Calculated properties

According to r2SCAN, LaPd$_{4}$CuSn$_{2}$ intermetallic [R$\bar{3}$m] has a formation energy of -0.61 eV per atom.

At the r2SCAN level, the hafnium manganese nitride Hf$_{3}$MnN [Cmcm] shows a formation energy of -0.85 eV per atom.

At the r2SCAN+rVV10 level, C$_{16}$H$_{20}$Mo$_{6}$N$_{6}$NiO$_{22}$ [P$\bar{1}$] shows a formation energy of -0.88 eV per atom.

According to r2SCAN+U, the mercury plutonium fluoride HgPu$_{2}$F$_{7}$ [P$\bar{1}$] has a formation energy of -3.51 eV per atom.

According to r2SCAN, the potassium europium fluoride K$_{3}$EuF$_{7}$ [Cm] has a formation energy of -3.10 eV per atom.

According to r2SCAN+U, the bismuth manganese oxide BiMnO$_{4}$ [I4$_{1}$md] has a formation energy of -1.41 eV per atom.

According to r2SCAN, V4Mn2Al3C3 [C2/c] has a formation energy of -0.45 eV per atom.

At the r2SCAN+U level, Cu2CoF6 [C2/m] shows a formation energy of -1.95 eV per atom.